DFT results

one-shot HSE06 on r2SCAN+rVV10 orbitals and geometries predicts that a substrate-free Hf0.5Zr0.5O2 film with a thickness of 8 cation layers, cut parallel to the (011) plane of the polar Pca21 crystal (polar axis c, Hf and Zr in alternate planes, at +3% biaxial strain, bare, faces named by its polarization as cut) (remark: not checked against measurements) has a bulk energy change from the unstrained monoclinic (P21/c) phase to the parent crystal at the slab's strain of 127.7 meV per cation.